formula & symmetry & system & theory & remark & result \\
\hline
one additional Mo atom in an amorphous borosilicate network with four B atoms per 15 Si atoms & - & Fermi level at mid-gap & HSE06 on r2SCAN geometries & not checked against measurements; the glass is a bond-switching model & thermodynamically stable charge state 1 e \\
GeSi$_{3}$ & P-4m2 & vanadium dopant on a Ge site, an ordered alloy, with the pure elements as reservoirs & DFT-HSE06 & a hybrid suits this metal reservoir poorly; not checked against measurements & defect formation energy E^f for a mid-gap Fermi level 1.97 eV; stable charge state q at midgap E$_{F}$ -1 e; charge-state 0 formation energy (E$_{F}$ at the VB maximum) 2.33 eV; charge-state -1 formation energy (E$_{F}$ at the VB maximum) 2.43 eV \\